[DFT-HSE06] an O vacancy with added F near the interface of amorphous HfO2 on amorphous SiO2, 0.8 Å into the amorphous SiO2 from interface 1 (remark: one site in one model; a nearby site is lower; a lower state of another sort isn't counted; not checked against measurements): binding energy (positive if bound) relative to interstitial F 4.8 Å into the amorphous SiO2, Fermi level at the VBM of amorphous HfO2 = 4.37 eV